First-principles data

langbeinite (K2Mg2(SO4)3)
functional: r2SCAN
ε∞ (r2SCAN): 2.37

PdPtSn2 (#164)
functional: r2SCAN
atomic volume: 20 Å³ per atom

SrBe3O4 (#190)
functional: r²SCAN+rVV10
ΔHf: -3.0 eV atom⁻¹

TbAl2C2H (#166)
functional: r2SCAN
ΔHf: -0.4 eV atom⁻¹